Computed values

According to r2SCAN+U, PuTl₂KCl₆ (P2₁/c, #14) has an enthalpy of formation of -1.92 eV atom⁻¹.
According to r²SCAN, Zn₃CoNb₂ (P6₃/mmc, #194) has a product of resistivity and electron mean free path along the least favourable axis of 17.6 ×10⁻¹⁶ Ω m².
According to r²SCAN, Au₂Sb₃ (R3̄m, #166) has a Drude plasma energy ħΩ_p of 8.74 eV, a Fermi velocity v_F (rms) of 12.2 ×10⁵ m/s, a ρ_0 × λ of 8.27 ×10⁻¹⁶ Ω m², a minimum plasma frequency of 8.58 eV, a largest principal plasma frequency of 9.06 eV and a resistivity–mean free path product along the best axis of 7.75 ×10⁻¹⁶ Ω m².
According to r²SCAN, Zn₄CuPtLa₂ (Amm2, #38) has an electron occupation of the 5d subshell per lanthanum atom of 2.8, a band center ε_5d − E_F of occupied La states of -2.53 eV, an electron occupation of the 4f subshell per lanthanum atom of 0.2, a band center ε_4f − E_F of occupied La states of -1.76 eV, an electron occupation of the 5d subshell per platinum atom of 9.1 and a band center ε_5d − E_F of occupied Pt states of -3.60 eV.